Calculated properties

Calculations on O-site S (S_O) in InGaZnO4 (indium gallium zinc oxide) (No. 10) (ordered-cation model, O site with local environment In×3, Zn×1, mean 2.12 Å, N↑ − N↓ equivalent to 0 μB at q = +4 and 1 μB at q = +3) with HSE06 (remark: it has rearranged away from the named sites; one charge is never the lowest (negative U); an unsure charge correction; such barriers missed their lab check, and real ones can be far lower) yield an E_b,p (classical, CC diagram, q = +3 before capture) of 0.07 eV.
Calculations on the reaction [C4H11O3Si]* + Ru(tmm)(CO)3 → [C4H11O3Si]Ru(tmm)(CO)2* + CO (Ru(tmm)(CO)3 = tricarbonyl(trimethylenemethane)ruthenium) at a full inhibitor layer of butyltrihydroxysilane (bound by Si(nBu)(OH)3 → SiC4H11O3* + H*; 2.8 per nm²) on amorphous SiO2 with a methylated surface, used as a model of SiOCH, having 2.8 Si-CH3 and 1.4 OH per square nanometer (simulation cell cross-section 1.45 nm²) with optB88-vdW//r2SCAN+rVV10 (remark: not checked against measurements; an unconfirmed saddle; one patch of a glass that a learned potential made; the slab may have a lower form) yield an E_TS − E(separated reactants) of 1.02 eV and an activation barrier relative to the adsorbed state of 1.84 eV.
Calculations on the gas-phase reaction InMe2Et → InMe2 + Et with a collision-limit estimate on r2SCAN-D4//PBE0-D3(BJ) (remark: not checked against measurements) yield a log10 of the upper limit to the high-pressure-limit rate constant (s⁻¹) at 200 °C of -4.8, a log10 of the upper limit to the high-pressure-limit rate constant (s⁻¹) at 300 °C of -0.6 and a log10 of the upper limit to the high-pressure-limit rate constant (s⁻¹) at 400 °C of 2.3.
Calculations on gaseous InF2(NCMe) (name: (acetonitrile)difluoroindium) with ωB97M-V//ωB97X-D3(BJ) (remark: not checked against measurements) yield an adiabatic ionisation potential (AIP) of 7.11 eV.
With harmonic transition-state theory on r2SCAN+rVV10//rev-vdW-DF2, we obtain for the reaction MoO2F2* → MoO2F* + F* on Mo(111) (remark: the same calculation in rev-vdW-DF2 missed its lab check on barriers; no saddle, as the path falls straight to the products) a log10(k_1/s⁻¹), forward step, T = 200 °C of 10.2, a log10(k_1/s⁻¹), forward step, T = 300 °C of 10.7, a log10(k_1/s⁻¹), forward step, T = 400 °C of 11.0, a log10(k_rev/s⁻¹) at 300 °C, per site at unit coverages of 7.3 and a log₁₀ of the surface reaction probability per collision from the gas phase at 300 °C of 0.0.
With vdW-DF2, we obtain for H2O adsorbed on Ir(111), with a quarter layer of O in fcc hollows (2×2) (coverage 0.98 per nm², intact) (remark: not checked against measurements) an electronic adsorption energy ΔE_ads, exothermic negative of -0.49 eV.
With scalar-relativistic CCSD(T), we obtain for an isolated neutral H–Ga atom pair (state: lowest found, energy reference: free atoms) (remark: not checked against measurements) a potential energy of interaction with the atoms 1.2 Å apart of -0.889 eV and a potential energy of interaction with the atoms 1.3 Å apart of -1.911 eV.
With rev-vdW-DF2, we obtain for Mo(HF)(NH)F3 adsorbed on Mo/N-terminated β-Mo2N(001) a Bader charge on the adsorbate (net) of -1.31 e, a ΔΦ upon adsorption (1 adsorbate per 1.08 nm²) of -0.03 eV and a largest harmonic frequency of the adsorbed species of 3560 cm-1.
With PBEsol, we obtain for O diffusion along the Σ13 (31-40)[0001] symmetric tilt grain boundary in hcp Ru (remark: the same calculation in r2SCAN missed its lab check) an O interstitial migration barrier along [0001] of 0.95 eV and an O interstitial migration barrier along [5-720] of 1.79 eV.
With PBEsol, we obtain for W 5-atom cluster on the bare (001) face of tetragonal W2N (β-Mo2N-type) (lowest-energy geometry found, no chemical reaction with the support) (remark: the same calculation in r2SCAN+rVV10 missed its lab check; rests on an intact structure that is metastable against reacting with the surface; the surface is metastable, as it has a lower form) an average adatom–adatom binding energy per atom of the cluster, isolated-adatom reference (positive = attractive) of 0.90 eV, a binding energy of one atom to the rest of the adsorbed cluster, relative to an isolated adatom (positive if bound) of 1.35 eV, a formation energy per atom relative to the bulk metal of 1.58 eV, a mean adsorption energy per atom relative to free atoms (positive = exothermic) of 7.56 eV and a splitting energy into 3-atom + 2-atom adsorbed clusters of 2.06 eV.
Calculations on ion-pair production in the gas phase (e + CrCl4 → CrCl3⁺ + Cl⁻ + e) with r2SCAN-D4//ωB97X-D3(BJ) (remark: not checked against measurements) yield a thermochemical threshold E_th(0 K) of 9.15 eV.
Calculations on W on Zr's site in Zr (P63/mmc) with r2SCAN (remark: not checked against measurements) yield a W defect formation energy (reference: elemental bulk W) of 1.58 eV.
With ωB97X-D3(BJ), we obtain for gaseous ZnH(vinyl) (name: hydrido(vinyl)zinc) a stockholder (Hirshfeld) charge on Zn of 0.43 e, a Hirshfeld charge on the terminal H atom bonded to the central Zn of -0.17 e and a Hirshfeld (stockholder) charge on the ethenyl ligand of -0.26 e.
Calculations on L10 InMg with LAK (remark: not checked against measurements) yield a ballistic-limit conductance per cross-sectional area, current crossing the (001) plane of 0.864 ×10¹⁵ S/m², a ballistic-limit conductance per cross-sectional area, current crossing the (100) plane of 0.896 ×10¹⁵ S/m², a ballistic-limit conductance per cross-sectional area, current crossing the (110) plane of 0.985 ×10¹⁵ S/m², a ballistic-limit conductance per cross-sectional area, current crossing the (101) plane of 0.888 ×10¹⁵ S/m², a ballistic-limit conductance per cross-sectional area, current crossing the (111) plane of 0.973 ×10¹⁵ S/m² and a mean ballistic G/A, averaged over all planes of 0.926 ×10¹⁵ S/m².
Calculations on the reactant complex of the gas-phase silylation Ni(tmeda)Cl2 + Si2H6 → Ni(tmeda)(SiH3)Cl + SiH3Cl (triplet; tmeda: tetramethylethylenediamine) with PBE0-D3(BJ)//ωB97X-D3(BJ) (ωB97X-V for some structures) (remark: not checked against measurements) yield a relative enthalpy at 298 K (vs. separated reactants) of -22.1 kJ/mol.
With HSE06+rVV10 on r2SCAN+rVV10 geometries, we obtain for 1H-MoS2 monolayer, free-standing, with two side-by-side S vacancies in the upper S plane and one Hf atom (remark: not checked against measurements; from below, a trap on the path costs more to leave; leaving the opening costs more) a crossing barrier from the upper face to the lower face, with the landed adatom as initial state of 3.90 eV and a crossing barrier from the lower face to the upper face, with the landed adatom as initial state of 0.97 eV.
With HISS, we obtain for O-site P (P_O) in bixbyite diindium trioxide (No. 206) (total spin moment of 1 μB in the +4 charge state and 0 μB in the +3 charge state) (remark: it has rearranged away from the named sites; one charge is never the lowest (negative U); this method missed its lab check) a trap level E_t − E_v (4+/3+) of 1.93 eV and a trap depth E_c − E_t (4+/3+) of 1.62 eV.
With HSE06, we obtain for an O vacancy with added 2 Cl near the interface of amorphous SiO2 on amorphous InGaZnO4 (model 2) (a-InGaZnO4 side of interface 1, d = 1.2 Å) (remark: one site in one model; this method missed its lab check) an isotropic 17O hyperfine splitting constant of the atom bearing the most spin density, in the +1 charge state of -91.4 MHz.
Calculations on the gas-phase reaction Ir(MeCp)(C4H6) → Ir(C4H6) + MeCp (C4H6: butadiene) with PBE0-D3(BJ) yield a shortest Ir-C distance to the leaving ligand in the reactant of 2.174 Å, a longest Ir-C bond length to the leaving ligand in the reactant of 2.242 Å, a total WMBO to the leaving ligand of 1.41, a net charge on the dissociating ligand in the undissociated reactant from Bader analysis of -0.22 e and a non-ZPE-corrected dissociation energy to fragments in their unrelaxed geometries of 584 kJ/mol.
With HISS, we obtain for O vacancy in amorphous Ga–Zn–O with a cation ratio Ga:Zn of 1:2 (model 7 (156 atoms/cell)) (remark: a learned potential made the glass; not checked against measurements; corrected for the glass's own relaxation) a long-range migration barrier from the lowest-energy site, charge state +2 of 1.69 eV.
With HSE06-D3(BJ)//r2SCAN+rVV10, we obtain for the reaction Cl* + H* → HCl(g) (recombinative desorption) at the two atoms of one dimer (Si-Cl and Si-H) on otherwise H-covered Si(001)-2×1, with one C atom just under the site (2.36 nm² cell) (remark: r2SCAN+rVV10 missed its lab check on barriers; no saddle was found) an activation barrier of 3.16 eV.
With transition-state theory on r2SCAN+rVV10, we obtain for SiH2I2 adsorbed on a-Si3N4 with an areal density of 4.3 per nm² for NH2 and 4.3 per nm² for NH (A = 1.16 nm², P = 10 Pa) (remark: not checked against measurements; one patch of a glass that a learned potential made; the adsorbed molecule has a nearly broken bond; the slab has a lower form) a lg θ_eq for molecular adsorption at 250 °C, with no reactions considered of -4.9.
With rev-vdW-DF2 on r2SCAN+rVV10 geometries, we obtain for one rhenium atom on an unsupported 1T-SnS2 monolayer with two sulfur vacancies, one on each side, at the closest possible distance (remark: the same calculation in r2SCAN+rVV10 missed its lab check; a second code binds it more weakly) an E_sheet + E_free atom − E_sheet+atom at the most stable site of 6.47 eV.
With HISS, we obtain for an O vacancy near the interface of amorphous Al2O3 on amorphous In3GaZn2O8 (2.3 Å into the amorphous In3GaZn2O8 from interface 1, at a site bonded to 2 Ga + 1 Zn) (remark: one site in one model; a metastable level in HSE06; the glass itself may hold the carrier; not converged with the cell's size; the same calculation in HSE06 missed its lab check) an E(+1/0) − E_V, with E_V of amorphous In3GaZn2O8 of 2.68 eV.
With r2SCAN+rVV10, we obtain for the reaction Al-O + H2S → Al-SH + H-O of one molecule with one Al-O bond in vitreous Al2O3 (one scissile bond of 1.77 Å selected for a low-lying transition state, with 4 O around the target Al and 3 Al around the leaving O, whose other bonds are at 91° and 138° to it) (remark: a learned potential made the glass) a zero-point correction ΔE_ZPE for the intact molecule adjacent to the bond before reaction (vs. isolated molecule and pristine glass) of 0.13 eV.
With RPBE//r2SCAN+rVV10, we obtain for the reaction F(g) → F(surface) on initially bare Cu(111), after adsorbing 6.1 F per nm² (0.66 nm² cell) (remark: r2SCAN+rVV10 missed its lab check) a cumulative average reaction energy up to this coverage, starting from zero of -3.42 eV.
Calculations on the gas-phase TS connecting the reactants C6H5NH2 and SiH(OSiH3)3 with the products H2 and Si(OSiH3)3(NHC6H5) (singlet path; second reactant: a molecular model of a hydride; surface modeled: silica) with ωB97X-D3(BJ) yield a magnitude of ν_imag of 839 cm-1 and a Σq_Hirshfeld (atoms of reactant 1) of 0.33 e.
Calculations on the reaction HfCp(NMe2)3 → Hf(C5H5)(NMe2)2* + NMe2* (HfCp(NMe2)3 = (cyclopentadienyl)tris(dimethylamido)hafnium) on TiN(100) (clean surface) (A = 1.16 nm², P = 10 Pa) with transition-state theory on optB88-vdW//r2SCAN+rVV10 (remark: r2SCAN+rVV10 missed its lab check on sticking probabilities; a higher saddle may lie on the way; crowded by its periodic images; the product can fall back, so it assumes a further step that takes 1 s) yield a log10 of the net rate per site in s⁻¹ at 150 °C, ignoring competing reactions of 1.7, a log10 of the net rate per site in s⁻¹ at 250 °C, ignoring competing reactions of -0.1, a log10 of the net rate per site in s⁻¹ at 350 °C, ignoring competing reactions of -3.2 and a log10 of the net rate per site in s⁻¹ at 450 °C, ignoring competing reactions of -5.5.
Calculations on a vacancy of Hf next to a vacancy of O in monoclinic HfO2 (P21/c) (charge -3, spin 1/2, on the O site with 3 Hf at a mean 2.08 Å, about C1 symmetry, nucleus: O with 4 Hf at 2.10 to 2.27 Å, 2.1 Å from the atom with the most spin) with r2SCAN on HSE06 geometries yield a net unpaired spin inside the atomic Voronoi polyhedron of 0.014 electrons.
Calculations on the aqueous cleavage of the Si-Si bond of SiH(SiH3)F-SiH3 (a cluster model of silicon) by water (3 further explicit waters, in pure water, associative path) with LC-ωPBE-D3(BJ)/SMD//B3LYP-D4 (remark: this method missed its lab check) yield a Gibbs free energy barrier at 25 °C (largest rise from the reactants or any preceding minimum) of 101.3 kJ/mol and a log10 k (Eyring, per bond, k in s⁻¹, 25 °C, pure water) of -5.0.
With optB88-vdW//rev-vdW-DF2, we obtain for the elementary step Ti(CH3)2(ad) → Ti(CH3)(ad) + CH3(ad) on TiSi(210) terminated by Si atoms (axis order b < c < a) (remark: the same calculation in rev-vdW-DF2 missed its lab check) a transition-state energy relative to the adsorbed reactant of 1.09 eV.
With ωB97M-V/SMD//B3LYP-D4 with no outer waters, we obtain for the aqueous conversion of [Ge(HPO4)(OH)3]⁻ (tetrahedral, singlet, ligand bound by 1 phosphoryl O, protonated at phosphoryl O) to [Ge(H2PO4)(OH)4]⁻ (trigonal bipyramidal, singlet, ligand bound by 1 phosphoryl O, protonated at phosphoryl O ×2) (balanced by liquid water; ligand, in any protonation state: phosphate) (remark: not checked against measurements) a standard free energy change ΔG° at 25 °C of 2.1 kJ/mol.